## Cs3ScF6 in Fm-3m, on the lattice of Rb3ScF6
DD-PBE0 results
calculated smallest direct gap: 11.18 eV
median energy of the optical transitions: 17.52 eV

## RbSc₅Te₄Se₄ in Cm, monoclinic, biaxially strained by +1.2% in the (001) plane
DFT (LDA) results
calculated smallest direct gap: 0.686 eV

## Pb₂Lu₂ZnW₂O₁₂ in R3̄, rhombohedral
HSE12s results
calculated smallest direct gap: 3.782 eV

## Pb₂MgSe₃ in Immm, orthorhombic, biaxially strained by +1% in the (001) plane
EV93 results
calculated smallest direct gap: 1.514 eV

## W3MoO12 in Pmmm, +0.8% biaxial strain in the (010) plane
HSE06@PBE results
calculated smallest direct gap: 1.978 eV

## Cs₂TlAlCl₆ in Fm3̄m, cubic, biaxially strained by -1.5% in the (111) plane
DD-PBE0 results
calculated smallest direct gap: 6.330 eV

## C₅₂H₆₂Si₂ in P1̄, triclinic
HSE06+D3(BJ) results
calculated smallest direct gap: 0.891 eV

## KInMo₂O₈ in P3̄m1, trigonal
RS-DDH results
calculated smallest direct gap: 7.260 eV